Simulation summary

formula & symmetry & case & method & remark & result \\
\hline
YIrF7 & P21/c & (100) surface, ending in F over F & r²SCAN & - & surface energy 0.27 J/m² \\
SrIn2S4 & Fddd & S on In's site, site 32h at 0.09 0 0.95 & HSE & - & transition level above valence band (+3/+2) 0.60 eV; transition level below conduction band (+3/+2) 2.61 eV; transition level above valence band (+2/+1) 0.80 eV; transition level below conduction band (+2/+1) 2.42 eV; transition level above valence band (+1/0) 1.21 eV; transition level below conduction band (+1/0) 2.01 eV \\
GaVO4 & Cmcm & (112) surface, ending in 2 O over O, from the bulk band edges & r²SCAN & - & ionization potential 8.38 eV \\
Ba2MgH6 & P-3m1 & (0001) surface, ending in Ba over 3 H, from the bulk band edges & r²SCAN & - & ionization potential 3.77 eV \\
Cs$_{2}$PuAs$_{2}$O$_{6}$ & C2/m & - & r2SCAN+rVV10 & - & net moment 0.00 μB per atom \\
low quartz (SiO$_{2}$) & - & V$_{\mathrm{O}}$–Zr$_{\mathrm{Si}}$ center & r²SCAN & Zr_Si–v_O(+2) may not be converged & binding energy (positive if they attract) (Zr_Si(0) + v_O(+2) → Zr_Si–v_O(+2)) 1.79 eV \\
Tb16B4Br23 & C2/m & (001) surface, ending in Br (out of 3 Br) over 2 Br (out of 3 Br) and 2 Tb & r2SCAN+rVV10 & - & work function 3.95 eV \\
hexagonal Y$_{2}$O$_{2}$S & - & point defect V$_{\mathrm{S}}$ & r2SCAN with HSE06 band edges & further charges may be stable & zero phonon line (hole capture at charge +1) 2.08 eV; relaxation energy (hole capture at charge +1) 0.81 eV; mean phonon energy (hole capture at charge +1) 38 meV; lower bound on the Huang Rhys factor (hole capture at charge +1) 21.6; classical barrier to nonradiative capture (hole capture at charge +1) 0.50 eV; emission peak if radiative (hole capture at charge +1) 1.27 eV \\
α-B$_{6}$O & - & (10$\bar{1}$1) surface plane, outermost layer O, subsurface 2 B & r²SCAN & - & work function 5.40 eV \\
HfO$_{2}$ & Pca2$_{1}$ & Sr$_{\mathrm{Hf}}$–La$_{\mathrm{Hf}}$ center & HSE & - & metastable transition level above valence band (-1/-2) 1.51 eV; metastable transition level below conduction band (-1/-2) 4.58 eV \\
Pt$_{4}$Si & P4/nmm & (113) surface plane, outermost layer 2 Pt, subsurface Si & r²SCAN & - & tensile surface stress averaged over directions 3.5 N/m \\
2H-WSe$_{2}$ & - & V$_{\mathrm{W}}$–V$_{\mathrm{W}}$ center & HSE & shallow levels aren't counted & highest stable charge 0 e \\